First-principles data

WC predicts that a neutral La vacancy in SrLa2AlO in P4/mmm (30-atom cell, from the pure elements) (remark: doubtful: it includes the strain energy of another functional's geometry) has a defect formation enthalpy ΔHf of 1.6 eV.
rMS-RPBEl gives manganese disulfide in #166 a total magnetic moment per atom of 1.0 μB per atom.
LAK predicts that NaInSe2 (11-20) in #166 (d_slab = 6.0 Å) has a calculated bandgap of 1.5 eV.
GGA-PBEsol predicts that Mg3CdSeTe3 in #38 has a longitudinal acoustic velocity (polycrystalline average) of 3.663 km/s, a polycrystalline shear wave velocity of 1.732 km/s and a ΘD (elastic) of 183.1 K.
r2SCAN+D3(BJ)-ATM predicts that a silver-for-titanium substitution in Ti2Pd3 in #12 (1 in every 12 substituted) has an electronic density of states near the Fermi level (within about 0.4 eV) of 0.697 states/eV per atom.
vdW-DF-C09 gives Sr2Ca2SO3 in #44 a mean atomic volume of 18 Å³/atom.
LDA predicts that Ga substituting for In (site 8 of 8) in In8As5Sb3 in Pm (1 in 16) (remark: doubtful: it includes the strain energy of another functional's geometry) has a substitution energy of 0.0 eV.
HSE predicts that a hafnium-for-uranium substitution in UIr2Si2 in #139 (1 in every 6 substituted) has a substitution energy of 1.0 eV.
HSE gives the (100) surface of Ga3Al2As2Sb3 in I-4m2 (4.2 Å film) (remark: doubtful: the cells may differ in a second way, such as a distortion that only some of them made, so their differences needn't come from the stated change) an electron affinity of 3.7 eV.
rev-vdW-DF2 predicts that Hf3TiP4 (11-20) in #156 (d_slab = 9.0 Å) has a workfunction of 4.4 eV.
r²SCAN predicts that Ti4MoSi3 in #65 has a lattice parameter a of 5.640 Å, a b-axis length of 11.63 Å and a lattice parameter c of 3.594 Å.
r2SCAN+SOC gives a titanium-for-tungsten substitution in TaW2 in #139 (1 in every 18 substituted) an electronic density of states near the Fermi level (within about 0.4 eV) of 0.571 states/eV per atom.